Computed values

r²SCAN+rVV10 gives SiSeS(100) in P21/c (terminated by Se over S, from the bulk band edges) an ionization potential of 6.4 eV.
HSE06 predicts that the (100) surface of Zn2O(SO4) in C2/m (ending in 2 O over Zn, from the bulk band edges) has an ionization potential of 8.4 eV.
r²SCAN+rVV10 predicts that LiEuSb(100) in Pnma (terminated by half a plane of Eu over Li, Sb, Sb, Li, 2 Eu and Li) has an average surface stress (f_xx + f_yy)/2 (positive in tension) of 0.3 N/m.
r²SCAN+rVV10 with HSE06 band edges predicts that Al on Sb's site in AlSb in F-43m (remark: further charges may be stable) has a charge-state transition level (0/-1) referenced to the VBM of 0.49 eV, a charge-state transition level (0/-1) under the CBM of 1.27 eV, a charge-state transition level (-1/-2) referenced to the VBM of 0.98 eV and a charge-state transition level (-1/-2) under the CBM of 0.78 eV.